Computed values

Task: estimate the PBEsol on HSE06 geometries result for Mo on the Ga site in beta-gallium oxide [C2/m] (charge 0, spin 3/2, on the Ga site with 6 O at a mean 2.00 Å, about Cs symmetry, nucleus: Mo with 6 O at 2.06 to 2.13 Å, part of the defect and with the most spin) (remark: not checked against measurements).
Answer: ⁹⁵Mo quadrupolar coupling constant CQ -2.43 MHz